Simulation summary

| Crystal | Space group | System | Method | Remark | Result |
|---|---|---|---|---|---|
| NiCo5Fe6(10-10) surface | P-3m1 | film thickness 6.9 Å | r²SCAN | doubtful: the result may have an error that comes from the set-up or the analysis | highest spin moment of any atom 3.272 Bohr magnetons |
| MoNb2HfC4 | C2/m | - | MACE-MPA-0 (machine-learned potential) | - | formation enthalpy -0.53 eV atom⁻¹ |
| mitrofanovite Pt3Te4 | - | Zr dopant on a Pt site (ZrPt) (next to 3 Pt and 3 Te), on 1 of 12 sublattice sites | r2SCAN+SOC | - | electronic density of states near the Fermi level (within about 0.4 eV) 0.366 states/eV per atom |
| Rh2W(010) surface | Pnma | film thickness 8.7 Å | SOGGA | - | work function φ 5.06 eV |
| W4Ti3 | R-3m | - | r2SCAN+SOC | - | formation enthalpy 0.00 eV atom⁻¹ |
| MoTaTe4 | - | 2D form | HSE | - | work function φ 5.13 eV |
| AlGa2N2P | P63mc | neutral missing Al atom (VAl), 36-atom cell, μ_i = μ_i(pure element) | MS0 | doubtful: it includes the strain energy of another functional's geometry | ΔE_f 5.18 eV |
| InYSe2 | R-3m | - | optPBE-vdW | - | calculated band gap E_g 0.93 eV |